MgSc<sub>2</sub>In (Cmcm) by DFT-r2SCAN => density of states within about 0.4 eV of the Fermi level 0.720 states/eV per atom
Zr<sub>2</sub>IrPtSi<sub>2</sub>(100) surface (Pmn2<sub>1</sub>), 7.8 Å thin film by DFT-HSE06 (remark: doubtful: it includes the strain energy of another functional's geometry) => surface energy 2.61 J/m²